DFT results

The metal atom (of those within 4 Å) whose 1s level changes most at an O vacancy (charge +2) in indium zinc oxide (amorphous, 1 In per 5 Zn) was studied in LAK on r2SCAN geometries (remark: such values missed their lab check; a learned potential made the glass; some sites aren't minima in HSE06; some sites include a lasting rearrangement of the glass), where its magnitude of the ⁶⁷Zn quadrupole coupling constant C_Q, averaged over 24 sites where the metal is Zn equals 44.7 MHz, its ⁶⁷Zn C_Q magnitude (min of 24 Zn sites) equals 12.2 MHz, its maximum magnitude of the ⁶⁷Zn quadrupolar coupling constant C_Q over 24 sites where that atom is Zn equals 59.7 MHz, its ⁶⁷Zn NQCC (C_Q) magnitude scatter (1σ, N = 24 Zn sites) equals 14.7 MHz, its size of the quadrupole coupling C_Q of ⁶⁷Zn, mean over the 16 sites where it's bonded to 3 O equals 53.6 MHz and its size of the quadrupole coupling C_Q of ⁶⁷Zn, mean over the 8 sites where it's bonded to 4 O equals 27.1 MHz.
The nearest metal to an H on metal at interstitial H (charge -1) in amorphous InGaZnO4 (cooled at 3 K/ps) was studied in r2SCAN (remark: such values missed their lab check; a learned potential made the glass; some sites include a lasting rearrangement of the glass; most sites probably have a lower form), where its magnitude of the ⁶⁷Zn quadrupole coupling constant C_Q, averaged over 16 sites where the metal is Zn equals 19.9 MHz, its ⁶⁷Zn C_Q magnitude (min of 16 Zn sites) equals 5.9 MHz, its maximum magnitude of the ⁶⁷Zn quadrupolar coupling constant C_Q over 16 sites where that atom is Zn equals 36.1 MHz, its ⁶⁷Zn NQCC (C_Q) magnitude scatter (1σ, N = 16 Zn sites) equals 9.9 MHz and its mean magnitude of the nuclear quadrupole coupling constant C_Q of ⁶⁷Zn over the 6 sites bonded to 4 O and 1 H equals 20.2 MHz.
Within r2SCAN, a metal with a share of the trapped electrons at interstitial H (charge -1; with two electrons trapped on metals) in In-Ga-Zn oxide (amorphous, 2:3:1 metal atomic ratio) (remark: such values missed their lab check; a learned potential made the glass; some sites may ionize in a larger cell; some sites include a lasting rearrangement of the glass; most sites are probably less stable than at charge +1) is found to have a magnitude of the ⁶⁷Zn quadrupole coupling constant C_Q, averaged over 4 sites where the metal is Zn of 15.7 MHz, a ⁶⁷Zn C_Q magnitude (min of 4 Zn sites) of 8.7 MHz, a maximum magnitude of the ⁶⁷Zn quadrupolar coupling constant C_Q over 4 sites where that atom is Zn of 24.0 MHz and a ⁶⁷Zn NQCC (C_Q) magnitude scatter (1σ, N = 4 Zn sites) of 6.4 MHz.